crystal	space group	system	functional	remark	result	measured
In2AlN3	Cm	-	HSE06@PBE	-	calculated bandgap 1.6 eV	-
rhombohedral K4ZnBiAs	R3m	(10-10) plane strained biaxially by +0.5%	PET-OMAD-S (machine-learned potential)	without LO-TO splitting	maximum zone-center phonon frequency (no LO-TO splitting) 300 cm⁻¹	-
hexagonal Cu2CdSn	P-6m2	(11-20) plane strained biaxially by -1.2%	DFT-PBE	-	unit-cell parameter a 4.184 Å; unit-cell parameter c 4.943 Å; volumetric mass density 7.822 g/cm³; average nearest-neighbor distance 2.596 Å; minimum first-shell coordination distance d_min of Sn 2.725 Å; longest Sn–neighbour distance in the first coordination sphere 2.731 Å	-
orthorhombic SbBN2	Pmmn	using the AlBN2 cell parameters	rev-vdW-DF2	-	average DOS within approximately ±0.2 eV of the Fermi level 0.134 states/eV per atom	-
Ge3Si3P4As2	-	sheet	HSE06@PBE	-	calculated bandgap 2.3 eV	-
tetragonal CuCo3	P4/mmm	-	EAM (force field)	-	elastic stiffness constant C44 95.53 GPa; Hill-averaged Poisson ratio 0.329; isotropic aggregate VP 5.214 km s⁻¹; polycrystalline transverse sound velocity 2.633 km s⁻¹; Debye temperature derived from elastic moduli 391.5 K	-
monoclinic Ru2GeSi	P2_1	-1.6% [010] uniaxial strain	DFT-PBE	-	longest Ru–neighbour distance in the first coordination sphere 2.980 Å; mean strain normal to the load axis 0.594 %	-
hexagonal HfCl3	P6_3/mcm	-	DFT (LDA)	doubtful: the k-mesh, or the interpolation on it, may be too coarse	density of states at the Fermi energy 0.363 states/eV per atom	-
hexagonal ZrMoN2	P-6m2	-	DFT-PBE	doubtful: it includes the strain energy of another functional's geometry	ΔHf -1.0 eV per atom	-
CdCl2-type CoCl2	R-3m	(0001) plane strained biaxially by -2.25%	rev-vdW-DF2	-	largest local spin magnetic moment μ_spin 2.468 Bohr magnetons; E_strain 6.607 meV atom⁻¹; mean biaxial stress (tension positive) -2.176 GPa	unstrained CoCl2 (rhombohedral, R-3m): ordered moment 3.1 μB (for Co, neutron diffraction)
AgAuPdSn	Pm	-	WC	-	average DOS within approximately ±0.2 eV of the Fermi level 0.386 states/eV per atom	-
cubic Cd4Te3Se	P-43m	-	Stillinger-Weber (force field)	without LO-TO splitting	maximum zone-center phonon frequency (no LO-TO splitting) 228 cm⁻¹	-
orthorhombic BaCo2CO	Fmmm	-	PET-OMat-S (machine-learned potential)	-	min. optical phonon freq. at Γ (imag. as negative) -32.28 cm⁻¹	-
monoclinic AlB4P5	Cm	-	DFT-PBEsol	-	V/N 13 A^3/atom	-
monoclinic Zr2TiS6	C2/m	-	rev-vdW-DF2	-	ΔHf -1.6 eV per atom	-
orthorhombic BaTlVO4	Pnma	-	PBE+U	-	ΔHf -2.5 eV per atom	-
MgCdSn2O6	Cm	-1% uniaxial strain along [100]	DFT-r2SCAN	-	electron effective mass 0.25 m0	-
orthorhombic Sn2Ge5Si	Fmm2	-	GFN1-xTB (tight binding)	-	V/N 26 A^3/atom	-
Pb2CGe	P3m1	-	rev-vdW-DF2	-	V/N 23 A^3/atom	-
orthorhombic Ti5NbO10	Amm2	-	DFT-r2SCAN	-	ΔHf -3.1 eV per atom	-
rhombohedral CrPbSTe	R3m	-	DFT-PBE	not the ground state	V/N 25 A^3/atom	-
orthorhombic GaAlPSb	Pmm2	-	rev-vdW-DF2	-	V/N 25 A^3/atom	-
Ge-IV	-	-	vdW-DF	-	calculated bandgap 0.0 eV	-
monoclinic InAlAsSb	Pm	-	B3PW91	doubtful: the run may have ended in a false, metastable or unconverged electronic or spin state	calculated bandgap 0.2 eV	-